DFT results

At the HISS+SOC level, an YScTe3(010) slab [P21/m] (6.3 Å film) shows a conduction band minimum below the vacuum level of 3.93 eV.
According to mBEEF, a Cd3Hg2S2Te3(11-20) slab [R3m] (6.6 Å film) has a conduction band minimum below the vacuum level of 4.30 eV.